Compound & System & Theory & Remark & Result \\
\hline
gas-phase dissociative electron attachment e⁻ + Ga(vinyl)3 → Ga(vinyl)2 + C2H3⁻ & - & CCSD(T)//ωB97X-D3(BJ) & not checked against measurements & thermodynamic energy threshold E_thr at 0 K 3.05 eV \\
splitting of a free MoF5(NH2) molecule into neutral MoF4(NH2) and F fragments & - & ωB97M-V//ωB97X-D3(BJ) & not checked against measurements & bond dissociation energy (BDE) at 0 K 3.04 eV \\
bare Si(100), with buckled dimers (p(2×2)) & surface Si atom (bonded to 3 Si, and to Cl of the adsorbate; 0.3 Å below the adsorbate-free surface's top heavy atom) beside reacted SiMe2Cl2 (split into C2H6ClSi (on Si) and Cl (on Si)), coverage 0.85 per nm² & r2SCAN+rVV10 & other products may be lower & shortest Si–Si bond 2.36 Å; d_max(Si–Si) 2.41 Å; substrate–adsorbate bond distance d(Si–Cl) 2.09 Å \\
a 3-atom Mo cluster on bare β-Si3N4(0001) & lowest form found, unreacted with the surface & DFT (PBEsol) & the same calculation in r2SCAN+rVV10 missed its lab check; an atom lies within the surface; the surface is metastable, as it has a lower form & E_(N−1) + E1 − EN (adsorbed clusters and isolated adatom) -0.43 eV \\